Computed values

Q: What does r2SCAN give for Pd$_3$Bi$_2$Se$_2$ in C2/m, No. 12 (structure relaxed with r2SCAN, axes chosen so that a > b > c)?
A: The ρλ (constant λ, from direction-averaged σ) is 25.7 ×10⁻¹⁶ Ω m².

Task: estimate the r2SCAN + SOC result for NiBi$_2$ in C2/m, No. 12 (r2SCAN-optimized geometry with lattice parameters b < c < a).
Answer: ρλ (constant λ, from direction-averaged σ) 21.9 ×10⁻¹⁶ Ω m²